Q: What does HSE06 give for Zn3AsP (P4_2/nmc)?
A: The net moment is 0.00 μB per atom.

Q: What does PBEsol give for In11S16 (C2/m)?
A: The shear modulus is 23 GPa and the Young's modulus is 60 GPa.